First-principles data

Task: estimate the MS2 result for a neutral missing Ag atom in Al4AgTi3 (P2/m, no. 10) (32-atom cell).
Answer: density of states within about 0.4 eV of the Fermi level 0.709 states/eV per atom

Q: What does vdW-DF2 give for Co4Nb3Ta (Pm, no. 6)?
A: The density of states within about 0.4 eV of the Fermi level is 0.830 states/eV per atom.